Calculated properties

Formula & Symmetry & Theory & Remark & Top optical phonon [cm⁻¹] \\
\hline
Rb2NaCaF6 & Fm-3m & r2SCAN & without LO-TO splitting & 409 \\